Relaxed structures from a DFT study of a Ge dangling bond (backed by two Si and one Ge) near the interface of SiO2 on relaxed Si0.75Ge0.25(001)

They can include metastable forms and reference structures, such as a clean host or a free molecule. Learned potentials proposed many of the starting structures, and made any amorphous part.

A reaction's end (FGe24H4O72Si112, net moment 1 μB), relaxed in r2SCAN:
213
Lattice="10.9898 0 0 0 10.9898 0 0.0872 0.6446 30.3031" pbc="T T T"
H 2.735 8.347 0.037
O 10.644 5.247 0.129
O 10.918 0.372 0.309
O 5.289 9.128 0.431
O 3.511 10.956 0.383
Ge 6.609 1.209 0.539
Ge 1.729 7.32 0.54
Si 4.694 4.713 0.702
Si 6.573 6.27 0.721
Si 0.958 1.538 0.833
Si 9.868 10.195 0.791
Si 9.51 4.368 0.89
Si 5.774 8.235 1.724
Si 2.74 0.405 1.8
Si 5.597 2.911 1.932
Si 2.878 5.703 1.887
Si 0.116 8.498 1.924
Si 8.205 0.212 2.051
Si 10.826 2.97 2.19
Si 8.211 5.667 2.257
Si 4.214 7.105 3.234
Si 1.544 9.828 3.235
Si 4.153 1.613 3.264
Si 1.449 4.338 3.265
Si 9.692 7.151 3.32
Si 6.945 9.67 3.273
Si 9.529 1.553 3.484
Si 6.932 4.16 3.464
Ge 5.507 0.118 4.602
Si 2.864 8.459 4.64
Ge 0.07 0.141 4.666
Si 2.804 2.97 4.657
Ge 5.508 5.649 4.68
Ge 0.057 5.698 4.668
Si 8.341 8.454 4.721
Si 8.277 2.91 4.884
Ge 6.873 1.489 6.133
Ge 1.444 1.583 6.067
Si 4.133 4.297 6.097
Si 9.687 4.32 6.122
Ge 6.95 7.045 6.076
Ge 1.464 7.097 6.062
Si 4.166 9.788 6.075
Si 9.685 9.788 6.113
Si 2.817 0.172 7.447
Si 5.544 8.439 7.437
Si 0.058 2.945 7.464
Si 5.502 2.924 7.467
Si 2.796 5.678 7.458
Si 8.314 5.669 7.479
Si 0.057 8.432 7.474
Si 8.316 11.14 7.481
Si 4.147 1.562 8.825
Si 9.669 1.566 8.808
Si 1.439 4.293 8.812
Si 6.935 4.27 8.801
Si 4.165 7.07 8.789
Si 9.657 7.063 8.823
Si 1.454 9.788 8.815
Si 6.934 9.775 8.809
Si 2.81 2.948 10.18
Si 8.32 2.929 10.173
Ge 11.012 5.639 10.187
Ge 5.525 5.658 10.159
Si 2.825 8.427 10.183
Si 8.29 8.436 10.176
Ge 0.058 11.163 10.194
Ge 5.547 11.162 10.19
Ge 1.462 1.594 11.612
Ge 6.959 1.584 11.608
Si 4.155 4.291 11.572
Si 9.646 4.26 11.596
Ge 1.444 7.026 11.579
Ge 6.914 7.062 11.577
Si 4.176 9.777 11.579
Si 9.643 9.777 11.553
Si 8.278 5.644 12.925
Si 10.984 8.39 12.892
Si 2.864 11.169 12.948
Si 0.05 2.956 13
Si 5.558 3.004 12.951
Si 2.792 5.606 12.977
Si 5.508 8.416 12.975
Si 8.344 11.152 12.961
Si 1.395 9.776 14.155
Si 4.259 1.587 14.293
Si 9.666 1.586 14.331
Si 4.09 7.038 14.31
Si 9.653 6.968 14.264
Si 6.986 9.733 14.273
Si 1.443 4.265 14.416
Si 6.878 4.401 14.354
Si 8.295 3.022 15.622
Si 2.658 8.399 15.58
Si 8.34 8.358 15.629
Ge 0.077 11.126 15.643
Ge 5.718 11.181 15.642
Si 2.837 2.832 15.733
Ge 0.057 5.711 15.786
Ge 5.47 5.802 15.794
Ge 3.79 10.143 16.684
Si 2.043 0.815 16.793
Si 10.104 9.319 16.849
Si 7.12 1.598 17.007
Si 0.877 7.667 16.955
Si 4.189 4.236 17.088
Si 6.88 7.259 17.136
Ge 9.741 4.146 17.176
H 10.745 3.08 17.631
O 8.355 0.995 17.933
O 7.519 6.142 18.126
O 3.236 5.064 18.185
O 6.285 8.414 18.157
Si 5.467 2.629 18.276
O 9.639 9.744 18.375
O 1.865 0.67 18.484
O 1.145 7.484 18.578
O 4.361 1.483 18.703
Si 8.723 5.43 18.931
Si 8.799 10.934 19.079
H 1.232 10.442 19.257
Si 2.92 1.499 19.428
O 2.242 2.938 19.376
Si 2.34 4.517 19.425
O 0.831 5.057 19.358
O 9.754 6.589 19.436
Si 6.406 9.078 19.636
O 6.085 3.147 19.68
Si 0.365 6.581 19.668
O 7.413 10.339 19.673
F 0.989 9.815 19.93
O 4.934 9.571 20.142
O 9.707 0.684 20.214
O 8.066 4.745 20.253
Si 6.613 4.224 20.746
O 6.966 8.006 20.733
O 5.522 5.415 20.829
O 3.096 1.019 20.939
O 2.966 4.894 20.854
O 3.752 7.374 20.89
O 0.757 6.914 21.191
Si 4.095 5.886 21.41
Si 4.157 8.856 21.39
Si 10.257 11.29 21.701
O 2.87 9.646 21.931
O 9.949 9.721 21.877
O 0.829 0.534 22.065
Si 2.407 11.186 22.149
O 6.758 3.469 22.155
Si 6.73 8.028 22.344
O 5.26 8.679 22.591
Si 0.435 6.644 22.747
O 9.393 1.125 22.795
O 6.861 6.53 22.918
O 4.038 5.838 23.018
O 10.937 5.145 23.126
O 10.111 7.481 23.129
O 7.822 8.91 23.124
Si 9.43 8.92 23.163
O 2.989 0.619 23.594
O 1.75 6.993 23.635
Si 6.343 3.112 23.672
O 4.987 2.259 23.751
Si 9.049 1.833 24.204
Si 3.1 6.33 24.246
O 7.488 2.181 24.294
O 9.916 3.167 24.346
Si 10.041 4.756 24.424
Si 7.049 5.884 24.392
O 6.197 4.508 24.487
O 8.601 5.486 24.535
O 9.878 9.546 24.548
Si 3.934 1.41 24.634
O 3.902 7.41 25.142
O 2.775 5.048 25.155
O 3.013 2.456 25.444
O 9.359 0.913 25.487
O 6.507 6.967 25.481
O 4.665 11.448 25.737
O 10.831 5.158 25.771
Si 10.056 10.496 25.8
O 0.658 10.676 26.014
Si 3.151 3.874 26.184
Si 5.139 7.531 26.188
O 5.228 9.071 26.682
O 4.606 4.061 26.86
Si 4.495 10.477 27.036
O 9.399 9.822 27.12
O 2.91 10.263 27.287
O 2.159 3.899 27.433
Si 10.574 5.125 27.356
Si 1.431 10.863 27.419
O 4.884 6.605 27.491
O 9.08 5.654 27.705
O 1.364 1.428 27.796
O 10.713 3.61 27.963
Si 5.146 5.081 27.987
O 0.665 6.149 28.018
O 6.712 4.708 28.119
Si 1.18 2.948 28.266
O 5.066 11.095 28.442
O 0.624 10.008 28.533
Si 10.054 9.528 28.565
Si 7.953 5.436 28.838
O 10.087 7.981 28.981
O 4.438 4.929 29.438
Si 0.316 6.97 29.376
O 7.381 6.817 29.511
H 7.413 2.387 29.614
O 9.238 10.326 29.706
O 1.554 3.025 29.829
O 8.567 4.485 30.017
Si 5.07 11.226 30.08

A reaction's end (FGe24H4O72Si112, net moment 1 μB), relaxed in r2SCAN:
213
Lattice="10.9898 0 0 0 10.9898 0 0.0872 0.6446 30.3031" pbc="T T T"
H 2.737 8.351 0.036
O 10.641 5.255 0.141
O 10.918 0.391 0.294
O 5.285 9.135 0.431
O 3.509 10.964 0.378
Ge 6.605 1.219 0.542
Ge 1.73 7.328 0.544
Si 4.692 4.711 0.699
Si 6.568 6.272 0.714
Si 0.957 1.554 0.83
Si 9.868 10.209 0.768
Si 9.506 4.373 0.896
Si 5.771 8.238 1.721
Si 2.736 0.413 1.794
Si 5.593 2.917 1.937
Si 2.876 5.705 1.884
Si 0.11 8.511 1.915
Si 8.206 0.216 2.04
Si 10.822 2.975 2.195
Si 8.203 5.674 2.256
Si 4.211 7.109 3.231
Si 1.537 9.837 3.23
Si 4.146 1.619 3.263
Si 1.446 4.345 3.264
Si 9.687 7.161 3.313
Si 6.944 9.676 3.265
Si 9.523 1.556 3.481
Si 6.926 4.167 3.467
Ge 5.505 0.123 4.596
Si 2.858 8.466 4.633
Ge 0.064 0.147 4.664
Si 2.798 2.977 4.656
Ge 0.051 5.708 4.663
Ge 5.501 5.656 4.681
Si 8.336 8.461 4.718
Si 8.272 2.915 4.881
Ge 6.865 1.496 6.131
Ge 1.434 1.591 6.065
Si 4.125 4.304 6.097
Si 9.681 4.327 6.117
Ge 1.458 7.105 6.058
Ge 6.944 7.053 6.074
Si 4.162 9.794 6.068
Si 9.678 9.796 6.111
Si 2.813 0.179 7.437
Si 5.534 8.445 7.435
Si 8.308 0.159 7.48
Si 5.494 2.931 7.465
Si 0.048 2.954 7.464
Si 2.787 5.685 7.457
Si 8.307 5.674 7.474
Si 0.05 8.44 7.47
Si 4.134 1.569 8.82
Si 9.659 1.576 8.808
Si 1.429 4.302 8.813
Si 6.926 4.278 8.8
Si 4.157 7.075 8.789
Si 9.649 7.071 8.818
Si 1.454 9.796 8.804
Si 6.922 9.783 8.803
Si 8.304 2.936 10.176
Si 2.802 2.957 10.181
Ge 11.002 5.649 10.186
Ge 5.514 5.662 10.162
Si 2.815 8.434 10.181
Si 8.28 8.444 10.165
Ge 0.061 11.171 10.179
Ge 5.531 11.168 10.183
Si 9.644 9.785 11.526
Ge 1.454 1.601 11.613
Ge 6.933 1.589 11.606
Si 4.148 4.293 11.579
Si 9.633 4.272 11.593
Ge 1.433 7.037 11.58
Ge 6.904 7.074 11.573
Si 4.166 9.785 11.578
Si 8.262 5.655 12.923
Si 10.964 8.402 12.887
Si 8.335 11.153 12.925
Si 5.532 2.991 12.976
Si 11.025 2.966 12.994
Si 2.787 5.619 12.975
Si 5.497 8.426 12.977
Si 2.849 11.168 12.953
Si 7.002 9.737 14.245
Si 1.368 9.786 14.15
Si 4.228 1.573 14.329
Si 9.627 1.597 14.302
Si 4.088 7.043 14.319
Si 9.631 6.984 14.27
Si 1.434 4.276 14.408
Si 6.861 4.413 14.353
Si 2.563 8.335 15.547
Ge 5.876 11.313 15.546
Si 8.298 3.052 15.611
Si 8.318 8.371 15.647
Ge 11.02 11.148 15.608
Si 2.806 2.842 15.746
Ge 11.023 5.708 15.777
Ge 5.463 5.805 15.808
Si 10.102 9.34 16.832
H 4.925 10.332 16.832
Si 1.885 0.908 16.863
Si 7.165 1.652 17.033
Si 0.803 7.649 16.957
Ge 3.358 9.988 17
Si 4.184 4.234 17.099
Ge 9.761 4.136 17.151
Si 6.871 7.263 17.163
H 10.767 3.069 17.596
O 8.409 1.023 17.925
O 7.528 6.122 18.111
O 3.28 5.131 18.185
O 6.309 8.403 18.217
Si 5.404 2.558 18.28
O 9.752 9.788 18.384
O 1.681 0.877 18.519
O 4.299 1.367 18.591
O 1.003 7.512 18.596
F 2.968 9.469 18.657
Si 8.698 5.35 18.909
Si 8.878 10.966 19.066
O 0.864 5.042 19.33
Si 2.896 1.492 19.411
Si 2.402 4.586 19.44
O 2.46 3.017 19.457
O 9.707 6.469 19.525
O 5.901 3.041 19.749
Si 0.323 6.531 19.68
Si 6.492 9.097 19.679
O 7.516 10.338 19.659
O 8.002 4.569 20.15
O 9.754 0.726 20.215
O 5.082 9.676 20.233
Si 6.558 4.131 20.731
O 5.542 5.381 20.838
O 7.039 8.03 20.787
O 3.135 1.01 20.916
O 2.943 5.041 20.879
O 3.892 7.428 20.852
O 0.748 6.898 21.187
Si 4.147 5.943 21.415
Si 4.239 8.907 21.39
Si 10.273 11.302 21.697
O 9.94 9.729 21.841
O 2.893 9.637 21.883
O 0.865 0.47 21.979
Si 2.448 11.179 22.12
O 6.766 3.422 22.154
Si 6.764 8.056 22.393
O 5.295 8.713 22.637
Si 0.442 6.632 22.747
O 9.456 1.142 22.815
O 6.88 6.547 22.94
O 4.087 5.906 23.024
O 10.929 5.141 23.134
O 10.127 7.489 23.123
O 7.858 8.928 23.189
Si 9.467 8.936 23.157
O 2.995 0.611 23.578
O 1.758 6.982 23.629
Si 6.354 3.088 23.675
O 4.994 2.244 23.765
Si 9.066 1.833 24.223
Si 3.115 6.34 24.246
O 7.499 2.154 24.293
O 9.914 3.175 24.387
Si 10.044 4.765 24.444
Si 7.052 5.879 24.404
O 6.215 4.492 24.476
O 9.992 9.589 24.502
Si 3.934 1.393 24.635
O 8.608 5.497 24.562
O 2.805 5.027 25.122
O 3.882 7.416 25.177
O 3.014 2.439 25.446
O 9.368 0.904 25.5
O 6.49 6.946 25.499
O 4.659 11.425 25.735
O 10.849 5.176 25.779
Si 10.103 10.502 25.791
O 0.695 10.718 26.031
Si 3.163 3.866 26.171
Si 5.132 7.523 26.209
O 5.241 9.062 26.704
O 4.617 4.053 26.852
Si 4.506 10.469 27.048
O 9.438 9.789 27.088
O 2.925 10.25 27.317
O 2.17 3.909 27.42
Si 10.586 5.127 27.363
Si 1.457 10.874 27.445
O 4.874 6.595 27.512
O 9.089 5.65 27.709
O 1.412 1.435 27.836
O 10.728 3.607 27.957
Si 5.148 5.068 27.99
O 0.674 6.148 28.034
O 6.717 4.706 28.117
Si 1.201 2.962 28.272
O 5.082 11.106 28.443
O 0.633 10.012 28.54
Si 10.066 9.526 28.552
Si 7.957 5.434 28.837
O 10.092 7.983 28.985
O 4.442 4.902 29.44
Si 0.319 6.973 29.386
O 7.384 6.816 29.507
H 7.404 2.398 29.614
O 9.243 10.341 29.678
O 1.56 3.059 29.839
O 8.57 4.486 30.018
Si 5.072 11.235 30.082

A reaction's end (FGe24H3O72Si112), relaxed in r2SCAN:
212
Lattice="10.9898 0 0 0 10.9898 0 0.0872 0.6446 30.3031" pbc="T T T"
H 2.734 8.35 0.04
O 10.638 5.254 0.146
O 10.913 0.385 0.296
O 5.284 9.13 0.427
O 3.505 10.958 0.378
Ge 6.6 1.215 0.539
Ge 1.727 7.325 0.546
Si 4.689 4.708 0.7
Si 6.567 6.268 0.714
Si 0.954 1.546 0.832
Si 9.863 10.203 0.767
Si 9.503 4.369 0.898
Si 5.767 8.235 1.719
Si 2.733 0.406 1.794
Si 5.589 2.913 1.936
Si 2.872 5.702 1.885
Si 0.104 8.507 1.915
Si 8.2 0.212 2.039
Si 10.819 2.97 2.195
Si 8.199 5.669 2.258
Si 4.206 7.106 3.23
Si 1.531 9.833 3.229
Si 4.141 1.615 3.263
Si 1.441 4.342 3.265
Si 9.681 7.158 3.314
Si 6.937 9.674 3.266
Si 9.518 1.552 3.48
Si 6.921 4.163 3.467
Ge 5.497 0.121 4.598
Si 2.851 8.462 4.633
Ge 0.059 0.144 4.663
Si 2.793 2.974 4.656
Ge 0.046 5.705 4.664
Ge 5.496 5.654 4.68
Si 8.33 8.459 4.718
Si 8.267 2.911 4.881
Ge 6.859 1.494 6.131
Ge 1.428 1.589 6.064
Si 4.12 4.304 6.096
Si 9.674 4.325 6.117
Ge 1.451 7.105 6.059
Ge 6.937 7.052 6.074
Si 4.15 9.792 6.069
Si 9.672 9.795 6.111
Si 2.8 0.177 7.441
Si 5.527 8.444 7.434
Si 5.488 2.931 7.465
Si 0.042 2.952 7.461
Si 2.782 5.685 7.457
Si 8.299 5.674 7.474
Si 0.042 8.44 7.471
Si 8.302 11.147 7.48
Si 4.128 1.568 8.817
Si 9.652 1.577 8.808
Si 1.422 4.301 8.808
Si 6.919 4.279 8.8
Si 4.15 7.076 8.792
Si 9.64 7.071 8.817
Si 1.436 9.798 8.814
Si 6.913 9.783 8.802
Si 8.302 2.94 10.175
Si 2.793 2.954 10.173
Ge 10.996 5.648 10.18
Ge 5.509 5.663 10.163
Si 2.808 8.438 10.182
Si 8.266 8.441 10.165
Ge 0.037 11.172 10.195
Ge 5.527 11.171 10.183
Si 9.609 9.786 11.543
Ge 1.442 1.609 11.611
Ge 6.933 1.595 11.604
Si 4.136 4.291 11.57
Si 9.628 4.278 11.594
Ge 1.423 7.039 11.572
Ge 6.899 7.072 11.58
Si 4.162 9.789 11.577
Si 8.264 5.659 12.933
Si 10.947 8.398 12.875
Si 2.848 11.183 12.943
Si 5.537 3.009 12.961
Si 11.019 2.976 12.996
Si 2.776 5.616 12.964
Si 5.494 8.43 12.976
Si 8.305 11.156 12.956
Si 1.351 9.789 14.116
Si 4.241 1.597 14.306
Si 9.629 1.601 14.305
Si 4.078 7.04 14.297
Si 9.63 6.993 14.281
Si 6.954 9.748 14.296
Si 1.425 4.292 14.408
Si 6.859 4.419 14.36
Si 2.602 8.388 15.522
Si 8.274 3.026 15.616
Ge 11.031 11.148 15.6
Si 2.811 2.864 15.721
Si 8.322 8.385 15.659
Ge 5.684 11.182 15.691
Ge 0.047 5.735 15.793
Ge 5.46 5.83 15.806
Ge 3.653 10.186 16.605
Si 1.939 0.897 16.799
Si 10.117 9.349 16.84
Si 7.125 1.6 17.025
Si 0.862 7.697 16.968
Si 4.196 4.239 17.078
Ge 9.743 4.14 17.153
Si 6.876 7.277 17.177
H 10.753 3.075 17.601
O 8.378 0.984 17.918
O 7.521 6.123 18.119
O 3.272 5.075 18.19
O 6.327 8.416 18.236
Si 5.441 2.603 18.272
F 3.653 9.617 18.274
O 9.755 9.782 18.393
O 1.786 0.73 18.454
O 4.324 1.442 18.614
O 1.081 7.562 18.61
Si 8.717 5.388 18.917
Si 8.869 10.953 19.073
O 0.867 5.071 19.315
Si 2.897 1.467 19.384
O 2.307 2.952 19.421
Si 2.375 4.529 19.428
O 9.743 6.533 19.462
O 5.982 3.107 19.716
Si 0.357 6.569 19.664
Si 6.493 9.087 19.71
O 7.523 10.325 19.698
O 9.757 0.726 20.207
O 8.048 4.654 20.204
O 5.102 9.655 20.317
Si 6.594 4.182 20.739
O 5.551 5.41 20.838
O 7.043 8.002 20.802
O 3.134 0.99 20.894
O 2.97 4.955 20.857
O 3.841 7.406 20.868
O 0.76 6.896 21.188
Si 4.129 5.913 21.404
Si 4.235 8.867 21.435
Si 10.274 11.297 21.689
O 9.927 9.727 21.837
O 2.896 9.625 21.903
O 0.868 11.443 21.968
Si 2.453 11.173 22.11
O 6.766 3.445 22.154
Si 6.768 8.016 22.406
Si 0.444 6.63 22.746
O 5.284 8.63 22.677
O 9.468 1.143 22.809
O 4.067 5.862 23.015
O 6.909 6.509 22.95
O 10.934 5.138 23.138
O 10.127 7.484 23.114
O 7.851 8.909 23.195
Si 9.46 8.929 23.153
O 2.998 0.621 23.565
O 1.76 6.977 23.63
Si 6.36 3.09 23.671
O 5.003 2.24 23.761
Si 9.076 1.829 24.218
Si 3.115 6.322 24.242
O 7.51 2.154 24.277
O 9.933 3.165 24.392
Si 7.066 5.86 24.423
O 6.222 4.479 24.497
Si 10.059 4.755 24.452
O 9.989 9.582 24.498
Si 3.939 1.392 24.628
O 8.621 5.479 24.588
O 2.797 5.021 25.13
O 3.894 7.397 25.164
O 3.019 2.434 25.444
O 9.365 0.896 25.495
O 6.502 6.939 25.504
O 4.657 11.417 25.727
O 10.864 5.165 25.786
Si 10.1 10.493 25.787
O 0.691 10.71 26.027
Si 3.162 3.859 26.175
Si 5.136 7.514 26.204
O 5.238 9.054 26.696
O 4.616 4.047 26.856
Si 4.503 10.462 27.041
O 9.436 9.782 27.085
O 2.923 10.242 27.31
O 2.169 3.897 27.424
Si 10.59 5.119 27.369
Si 1.455 10.865 27.44
O 4.874 6.591 27.508
O 9.093 5.644 27.711
O 1.408 1.425 27.835
O 10.727 3.599 27.964
Si 5.148 5.065 27.99
O 0.677 6.14 28.041
O 6.718 4.703 28.116
Si 1.2 2.951 28.275
O 5.077 11.098 28.438
O 0.631 10.004 28.537
Si 10.063 9.519 28.55
Si 7.958 5.43 28.837
O 10.09 7.977 28.984
O 4.441 4.901 29.44
Si 0.317 6.969 29.39
O 7.383 6.812 29.508
H 7.4 2.396 29.612
O 9.241 10.335 29.675
O 1.561 3.049 29.84
O 8.569 4.482 30.019
Si 5.067 11.229 30.077

A reaction's end (FGe24H4O72Si112, net moment 1 μB), relaxed in HSE06:
213
Lattice="10.9898 0 0 0 10.9898 0 0.0872 0.6446 30.3031" pbc="T T T"
H 2.724 8.349 0.053
O 10.61 5.284 0.162
O 10.912 0.368 0.334
O 5.294 9.123 0.438
O 3.517 10.945 0.408
Ge 6.603 1.211 0.55
Ge 1.718 7.323 0.56
Si 4.691 4.726 0.727
Si 0.955 1.533 0.837
Si 6.574 6.269 0.754
Si 9.861 10.192 0.802
Si 9.5 4.376 0.918
Si 5.769 8.239 1.738
Si 2.735 0.404 1.81
Si 5.588 2.913 1.942
Si 2.87 5.709 1.905
Si 0.105 8.5 1.941
Si 8.199 0.214 2.058
Si 10.831 2.974 2.194
Si 8.203 5.664 2.289
Si 4.204 7.116 3.242
Si 1.535 9.832 3.244
Si 4.141 1.62 3.272
Si 1.445 4.341 3.277
Si 9.682 7.157 3.336
Si 6.94 9.674 3.281
Si 9.523 1.561 3.485
Si 6.917 4.156 3.479
Ge 5.498 0.123 4.604
Si 2.855 8.467 4.647
Ge 0.06 0.147 4.668
Si 2.797 2.976 4.666
Ge 0.049 5.701 4.675
Ge 5.495 5.655 4.684
Si 8.332 8.461 4.732
Si 8.271 2.911 4.889
Ge 6.864 1.491 6.137
Ge 1.433 1.589 6.071
Si 4.123 4.304 6.104
Si 9.677 4.323 6.125
Ge 6.939 7.049 6.08
Ge 1.456 7.103 6.067
Si 4.156 9.796 6.079
Si 9.677 9.796 6.117
Si 2.807 0.178 7.448
Si 5.532 8.445 7.437
Si 5.493 2.93 7.467
Si 0.047 2.951 7.466
Si 2.787 5.683 7.462
Si 8.305 5.672 7.478
Si 0.046 8.44 7.476
Si 8.308 11.145 7.485
Si 4.134 1.57 8.821
Si 9.659 1.574 8.807
Si 1.429 4.298 8.81
Si 6.925 4.275 8.799
Si 4.154 7.079 8.787
Si 9.645 7.07 8.819
Si 1.445 9.795 8.813
Si 6.923 9.778 8.805
Si 8.31 2.937 10.169
Si 2.799 2.955 10.176
Ge 11.002 5.646 10.18
Ge 5.514 5.665 10.153
Si 2.815 8.437 10.179
Si 8.277 8.438 10.169
Ge 0.048 11.17 10.189
Ge 5.536 11.167 10.182
Si 9.63 9.779 11.54
Ge 1.454 1.597 11.61
Ge 6.945 1.592 11.599
Si 4.143 4.3 11.563
Si 9.635 4.27 11.588
Ge 1.432 7.036 11.571
Ge 6.901 7.067 11.576
Si 4.168 9.784 11.574
Si 5.543 3.012 12.938
Si 8.269 5.649 12.921
Si 10.971 8.4 12.881
Si 2.861 11.173 12.945
Si 8.327 11.15 12.941
Si 11.025 2.966 12.987
Si 2.783 5.619 12.965
Si 5.492 8.421 12.971
Si 1.389 9.777 14.139
Si 4.249 1.6 14.283
Si 9.647 1.586 14.298
Si 6.866 4.403 14.34
Si 4.073 7.047 14.307
Si 9.635 6.989 14.258
Si 6.972 9.74 14.261
Si 1.438 4.275 14.393
Si 8.272 3.002 15.596
Si 2.642 8.411 15.578
Si 8.325 8.376 15.63
Ge 0.076 11.146 15.598
Ge 5.699 11.185 15.626
Si 2.821 2.844 15.707
Ge 11.019 5.701 15.76
Ge 5.461 5.804 15.781
Ge 3.751 10.181 16.676
Si 2.003 0.858 16.795
Si 10.112 9.349 16.811
Si 0.83 7.664 16.909
Si 7.117 1.58 17.002
Ge 9.737 4.108 17.134
Si 4.192 4.222 17.067
Si 6.875 7.254 17.131
H 10.754 3.053 17.586
O 8.362 0.973 17.911
O 7.529 6.109 18.075
O 3.278 5.059 18.189
O 6.306 8.385 18.186
Si 5.434 2.586 18.254
O 1.772 0.803 18.44
O 9.749 9.775 18.366
O 4.32 1.432 18.614
O 1.036 7.522 18.593
Si 8.693 5.354 18.887
H 1.941 8.634 19.136
Si 8.856 10.935 19.055
O 0.868 5.042 19.296
Si 2.9 1.472 19.393
Si 2.388 4.53 19.436
O 9.721 6.489 19.45
F 2.517 9.355 19.362
O 2.345 2.962 19.483
O 5.975 3.097 19.692
Si 0.321 6.511 19.664
Si 6.471 9.06 19.654
O 7.507 10.29 19.658
O 9.735 0.697 20.202
O 8.018 4.641 20.177
O 5.048 9.614 20.196
Si 6.575 4.16 20.727
O 7.018 7.985 20.752
O 3.159 0.97 20.889
O 2.941 4.997 20.864
O 5.525 5.378 20.853
O 3.837 7.403 20.904
O 0.732 6.879 21.17
Si 4.123 5.912 21.43
Si 4.22 8.891 21.397
Si 10.292 11.312 21.681
O 0.886 0.482 21.936
O 9.976 9.745 21.87
O 2.939 9.652 21.997
O 6.768 3.419 22.133
Si 2.465 11.194 22.122
Si 6.766 8.031 22.357
O 5.309 8.694 22.61
Si 0.447 6.64 22.743
O 9.499 1.171 22.797
O 6.882 6.536 22.933
O 4.059 5.85 23.038
O 10.937 5.157 23.149
O 10.146 7.505 23.115
O 7.86 8.917 23.126
Si 9.463 8.939 23.157
O 2.97 0.69 23.573
O 1.768 6.994 23.608
Si 6.377 3.082 23.657
O 5.021 2.238 23.763
Si 9.093 1.845 24.205
O 7.524 2.144 24.259
Si 3.107 6.341 24.252
O 9.914 3.198 24.384
Si 7.059 5.881 24.399
O 6.25 4.48 24.468
Si 10.046 4.784 24.455
O 9.906 9.559 24.544
Si 3.938 1.424 24.633
O 8.618 5.525 24.56
O 2.769 5.066 25.163
O 3.893 7.418 25.163
O 3.046 2.488 25.442
O 9.402 0.922 25.482
O 6.488 6.946 25.486
O 4.634 11.443 25.739
O 10.831 5.183 25.801
Si 10.08 10.499 25.801
O 0.68 10.66 26.02
Si 3.157 3.899 26.193
Si 5.138 7.539 26.197
O 5.239 9.081 26.675
O 4.604 4.109 26.874
Si 4.494 10.476 27.044
O 9.41 9.84 27.119
O 2.916 10.247 27.311
O 2.162 3.895 27.437
Si 10.573 5.118 27.384
Si 1.443 10.856 27.427
O 4.894 6.636 27.516
O 9.08 5.638 27.741
O 1.38 1.424 27.783
O 10.718 3.595 27.959
Si 5.145 5.113 28.013
O 0.663 6.129 28.06
O 6.704 4.722 28.152
Si 1.185 2.938 28.262
O 5.063 11.093 28.45
O 0.625 10.021 28.543
Si 10.059 9.539 28.565
Si 7.951 5.434 28.872
O 10.094 7.99 28.96
Si 0.303 6.977 29.394
O 4.434 4.963 29.459
O 7.387 6.813 29.549
H 7.404 2.393 29.622
O 9.244 10.324 29.712
O 1.547 3.005 29.826
O 8.562 4.482 30.048
Si 5.069 11.22 30.09
